Compound & Space group & System & Method & Remark & Result \\
\hline
CsLiHfBr4Cl2 & C2 & - & DFT-PBEsol & - & bulk modulus B$_0$ 12 GPa \\
ordered GaAs$_{0.5}$P$_{0.5}$ & No. 65 & - & GFN1-xTB (tight binding) & - & V/N 24.4 Å3/atom \\
ScNi$_4$Al & No. 65 & - & BEEF-vdW & - & frequency of the lowest Γ-point optical mode (negative values denote imaginary frequencies) 76.50 1/cm \\
GaCl & No. 63 & - & optB88-vdW & doubtful: the gap is so narrow that the bands may be crossed or inverted & calculated lowest direct band-gap energy E$_{dir}$ 0.257 eV \\
Zr$_4$PdAg & No. 123 & - & DFT-HSE06 & - & density of states N(E) averaged over approximately E$_F$ ± 0.4 eV 0.450 states/eV per atom \\
CaMg$_2$Se$_3$ & No. 164 & using the CaMg$_2$S$_3$ cell parameters & RS-DDH & - & calculated bandgap energy 3.10 eV \\
Mg8Cu2AlZn & P422 & +1% uniaxial strain along [001], other dimensions held & DFT-PBEsol & - & density of states N(E) averaged over approximately E$_F$ ± 0.4 eV 0.366 states/eV per atom; energy relative to the unstrained structure 0.536 meV per atom; σ (uniaxial, tension positive) 1.021 GPa \\
La$_3$SnC & No. 107 & - & DFT-PBEsol & - & density of states N(E) averaged over approximately E$_F$ ± 0.2 eV 0.753 states/eV per atom; direction-averaged Drude plasma frequency 2.952 eV; unscreened plasma energy in the basal plane 3.023 eV; ω$_p$ ∥ c 2.804 eV; direction-averaged ρλ 20.73 10⁻¹⁶ Ω m²; ρ$_{0λ}$ within the basal plane 20.44 10⁻¹⁶ Ω m² \\